Computed values

- gas-phase dissociative ionization e⁻ + Ru(OMe)3 → Ru(OMe)2⁺ + OCH3 + 2 e⁻: PBE0-D3(BJ)//ωB97X-D3(BJ) (remark: not checked against measurements; a ground state's spin is unsure) Eth (thermochemical, 0 K) 10.42 eV
- gas-phase dissociative ionization e⁻ + BH3(OMe2) → BH2(OMe2) + H⁺ + 2 e⁻: r2SCAN-D4//ωB97X-D3(BJ) (remark: not checked against measurements) Eth (thermochemical, 0 K) 17.75 eV
- gas-phase ion-pair formation e⁻ + WF6(NHMe2) → WF6⁻ + HNMe2⁺ + e⁻: B2GP-PLYP-D3(BJ)//ωB97X-D3(BJ) (remark: not checked against measurements) Eth (thermochemical, 0 K) 5.84 eV
- e + YCl2(SH) → Cl + YCl(SH)+ + 2e (dissociative ionization, gas phase): CCSD(T)//ωB97X-D3(BJ) (remark: not checked against measurements) Eth (thermochemical, 0 K) 11.79 eV
- the gas-phase dissociative ionization e⁻ + GaMe(Me-amd) → GaMe + Me-amd⁺ (rearranged) + 2 e⁻, Me-amd: N,N'-dimethylacetamidinato: ωB97M-V//ωB97X-D3(BJ) (remark: not checked against measurements) Eth (thermochemical, 0 K) 10.37 eV
- Ta(OH)2⁻ formation by electron attachment to gas-phase TaO(OH)2 with loss of a neutral oxygen atom: CCSD(T)//ωB97X-D3(BJ) (remark: not checked against measurements) Eth (thermochemical, 0 K) 7.34 eV
- gas-phase dissociative ionization e⁻ + MoMe(CO) → MoMe + CO⁺ + 2 e⁻: r2SCAN-D4//ωB97X-D3(BJ) (remark: not checked against measurements) Eth (thermochemical, 0 K) 14.94 eV
- dissociative ionization of gaseous MoFCl into MoF + Cl⁺ + 2 e⁻ by electron impact: r2SCAN-D4//ωB97X-D3(BJ) (remark: not checked against measurements) Eth (thermochemical, 0 K) 17.10 eV
- YI2⁻ formation by electron attachment to gas-phase YI3 with loss of a neutral iodine atom: B2GP-PLYP-D3(BJ)//ωB97X-D3(BJ) (remark: not checked against measurements) Eth (thermochemical, 0 K) 2.13 eV
- gas-phase dissociative electron attachment e⁻ + MoO2(OMe)2 → MoO2(OMe)⁻ + OCH3: PBE0-D3(BJ)//ωB97X-D3(BJ) (remark: not checked against measurements) Eth (thermochemical, 0 K) 2.33 eV
- reaction SiF3Br(g) + e⁻ → SiF3(g) + Br⁻(g): r2SCAN-D4//ωB97X-D3(BJ) (remark: not checked against measurements) Eth (thermochemical, 0 K) 0.85 eV
- Cl⁻ + ScClBr⁺ ion-pair channel of gas-phase ScCl2Br under electron impact: r2SCAN-D4//ωB97X-D3(BJ) (remark: not checked against measurements) Eth (thermochemical, 0 K) 8.60 eV
- gas-phase dissociative ionization e⁻ + GeH3(tBu) → GeH2(tBu) + H⁺ + 2 e⁻: CCSD(T)//ωB97X-D3(BJ) (remark: not checked against measurements) Eth (thermochemical, 0 K) 17.22 eV
- ionizing electron–Ir(CO)(N2) collision in the gas phase that yields the Ir(CO) cation, a neutral N2 fragment and 2 free electrons: CCSD(T)//ωB97X-D3(BJ) (remark: not checked against measurements) Eth (thermochemical, 0 K) 9.72 eV
- the gas-phase dissociative ionization e⁻ + AlH3(CO) → AlH2(CO)⁺ + H + 2 e⁻: ωB97M-V//ωB97X-D3(BJ) (remark: not checked against measurements) Eth (thermochemical, 0 K) 10.08 eV
- gas-phase dissociative ionization e⁻ + PdMe2 → PdMe⁺ + CH3 + 2 e⁻: CCSD(T)//ωB97X-D3(BJ) (remark: not checked against measurements) Eth (thermochemical, 0 K) 10.14 eV